amorphous mixed oxide of indium, gallium and zinc in the atomic proportions 4:1:1, Ga atom (bonded to 5 O at 1.83 to 2.14 Å), quenched structure 7, no defects / r2SCAN with semicore states (remark: such values missed their lab check; a learned potential made the glass) / nuclear quadrupole coupling constant C_Q of ⁷¹Ga -16.2 MHz
Al-doped ferroelectric ZrO$_2$ (Pca21, 6.25% cation substitution, 1.56% of O sites vacant for charge compensation) with dopants filling adjacent (001) cation planes one after another, fully relaxed Zr$_{30}$Al$_2$O$_{63}$ supercell / r2SCAN+rVV10 / average Bader charge of Al 2.58 e / average Bader charge of Zr 2.69 e / average Bader charge of O -1.36 e
Ni-terminated δ-Ni$_2$Si(100) (axes b < a < c) precovered with 3.8 N(CH$_3$)$_2$ per nm² with adsorbed atomic Cl, slab cell with a surface area of 1.05 nm² / rev-vdW-DF2 (remark: the layer rearranges into a higher form than its reference, and a lower one may exist) / Bader net charge Q$_{ads}$ -0.55 e / change in work function due to adsorption 0.23 eV / highest harmonic vibrational frequency of the adsorbate 221 1/cm
TiSi$_2$ (Fddd), randomly distributed Ir_Ti substitutional defects, Ti-site fraction 36%, overall site fraction 11.9/100 / LDA on PBEsol geometries (remark: a cell changed shape, which a film might not allow) / density of states at the Fermi level 0.34 states/(eV atom)
attack of H$_3$PO$_4$(aq) that breaks the Si–N bond of Si(OH)$_3$-NHSiH$_3$ (a cluster representing silicon nitride), associative pathway, 2 additional explicit waters, etchant concentration 1 mol/L / ωB97M-V/SMD//B3LYP-D4 (remark: this method missed its lab check) / E$_{elec}$(RC) rel. to isolated reactants -43.5 kJ/mol / electronic energy ΔE of the first TS (formation of the silicon-oxygen bond) with the isolated reactants as zero -32.7 kJ/mol / electronic energy of INT (adduct) relative to infinitely separated reactants -73.5 kJ/mol / electronic energy of the silicon–nitrogen bond cleavage transition state (TS2) referenced to the infinitely separated reactants -49.7 kJ/mol / electronic energy of the product complex relative to the isolated reactants -104.9 kJ/mol
a-Ga$_2$O$_3$, O atom (bonded to 3 Ga; 3.65 Å from the defect) at an O vacancy (charge 0; the missing O was bonded to 3 Ga; nearest metals Ga at 2.1 Å, Ga at 2.1 Å, Ga at 2.3 Å, Ga at 3.0 Å and Ga at 3.2 Å) / HSE06 on r2SCAN geometries (remark: such values missed their lab check; a learned potential made the glass) / ¹⁷O QCC (C_Q) 4.78 MHz
CoH(PF$_3$)$_4$* → CoH(PF$_3$)$_3$* + PF$_3$* on CH$_3$-precovered (5.1 nm⁻²) Co/Si-terminated CoSi(100), slab cell with a surface area of 1.56 nm² / optB88-vdW//rev-vdW-DF2 (remark: the same calculation in rev-vdW-DF2 missed its lab check on clean surfaces' barriers; it may split as it lands; only an estimate, as no saddle converged) / forward barrier E$_a$,fwd, referenced to the adsorbed reactant 0.98 eV
one S atom on free-standing monolayer 1H-MoS2 with two S vacancies, one in each face and as close as they can be / rev-vdW-DF2 on r2SCAN+rVV10 geometries (remark: barely checked against measurements) / adsorption energy at the most favorable site (isolated-atom reference, positive if exothermic) 5.99 eV / change in adsorption energy from the pristine sheet to the deepest site, negative if more strongly bound -3.86 eV